[DFT-PBEsol] GaAlAsSb (R3m), (11-20) facet, 6.3-Å-thick slab: ionization potential = 4.84 eV
[PBE+D3(BJ)] ordered MgI1.25Br0.75 (Cm): mean distance from Br to its 3 nearest neighbours = 2.714 Å, mean distance from I to its 3 nearest neighbours = 2.889 Å
[DFT-PBEsol] KNa2SbS4 (I-42m), (001) facet, 3.9-Å-thick slab: mean distance to the nearest neighbour = 2.585 Å, distance between the film's outermost nuclei = 2.387 Å, shortest distance between two atoms = 2.362 Å
[DFT-PBEsol] TiRuO4 (Cmmm), substitutional In impurity at the Ti site (InTi), 1/4 substitution: density of states within about 0.4 eV of the Fermi level = 0.558 states/eV per atom, net spin moment of the cell = 0.000 μB, largest spin moment on one atom = 0.000 μB
[PBE+D4] GaAl2As3 (Imm2), (010) surface, 6.0 Å film: electron affinity = 4.67 eV
[PET-OMat-S (machine-learned potential)] ordered Ge0.375Si0.625 (P3m1), substitutional Sb impurity at the Si site (SbSi) (site 3 of 5), 1/20 substitution: substitution energy = 0.75 eV
[DFT-PBEsol] ordered Sc0.75In0.25N (C2/m): volume = 11.5 Å³ per atom
[DFT-PBE] CuZn3 (P63/mmc), (0001) facet, 6.4-Å-thick slab: mean distance to the nearest neighbour = 2.694 Å, distance between the film's outermost nuclei = 4.724 Å, shortest distance between two atoms = 2.673 Å
[DFT (LDA)] Zn4S2SeTe (Cm), (010) facet, 4.0-Å-thick slab (remark: doubtful: it includes the strain energy of another functional's geometry): surface energy = 0.41 J/m²
[DFT-PBE] fcc aluminium: lattice constant a = 4.043 Å, density = 2.711 g/cm³, mean distance to the nearest neighbour = 2.859 Å, mean distance from Al to its 12 nearest neighbours = 2.859 Å [expt.: a = 4.049 Å (298 K), density 2.7 g/cm³ (fcc)]
[revPBE] AuSn2 (Fm-3m), (111) facet, 15.3-Å-thick slab (remark: doubtful: it includes the strain energy of another functional's geometry): surface energy = 0.26 J/m²
[DFT-PBEsol] ordered CuI0.25Cl0.75 (R3m), at a (111) biaxial strain of -1%, indices referred to the ordered structure's axes: lattice constant a = 7.671 Å, lattice constant c = 9.526 Å
[DFT-PBEsol] TiTaCN (R3m), O substituting for N, 14.3% O (remark: doubtful: the average over energy may be far from the value at the Fermi level itself, and can even change the other way): density of states within about 0.4 eV of the Fermi level = 0.338 states/eV per atom
[DFT-r2SCAN] SnGeSi4O12 (C2): mean distance from Ge to its 4 nearest neighbours = 1.743 Å, mean distance from Sn to its 4 nearest neighbours = 1.928 Å
[DFT-PBEsol] KLiTa2O6 (R3), substitutional Ba impurity at the K site (BaK), 1/4 substitution (remark: doubtful): substitution energy = -1.51 eV
[PBE+D3(BJ)] vanadium(IV) sulfide (P-3m1), isolated sheet, 2-layer-thick film: density of states within about 0.2 eV of the Fermi level = 0.697 states/eV per atom